Simulation summary

Compound, Symmetry, Case, Method, Calculated band gap [eV], measured
Li2MgC2O6, R-3m, -, EV93, 3.69, -
Sc4O2SbTe, P-6m2, -, vdW-DF2, 0.00, -
Bi1 Cs2 K2 P1 Zn1, "R3m, #160", -, rMGGAC, 1.42, -
Nb1 O6 Sc1 Sr2, "C2/m, #12", -, hybrid DFT (HSE06), 4.51, -
BAl3P3As, Pmm2, -, SCAN, 1.12, -
Hf1 Nb2, "Cmmm, #65", -, LDA (VWN), 0.00, -
Al2 In1 N3, "P-3m1, #164", -0.8% strain applied along the [11-20] axis, DFT (r2SCAN), 3.20, -
In4AlAs3Sb2, R3m, +1.5% biaxial strain in the (0001) plane, hybrid DFT (HSE06), 0.00, -
Mg1 Pt6 Si1, "P4/mmm, #123", -, hybrid DFT (HSE06), 0.00, -
cubic CaTiO3, Pm-3m, -, optB88-vdW, 1.90, CaTiO3 (Pnma): band gap 3.5 eV (powder)
Cl4 Cu1 Sc1, "I-4, #82", fixed CuInCl4 cell, DSH, 6.50, -
Al1 In1 Se3, "C2/m, #12", P = 1.5 GPa, HSE06+D3(BJ), 1.40, -
Mg2La2Ag2Si3Ge, C2, -, hybrid DFT (HSE06), 0.00, -
Rb3 Se6 Si2 Tl1, "P1, #1", -, DFT (r2SCAN), 2.52, -
F6 In1 Ta1, "R-3, #148", -, DFT-LDA, 3.24, -
Cd1 Se1 Sn1 Te1, "P3m1, #156", -, DFT (r2SCAN), 0.00, -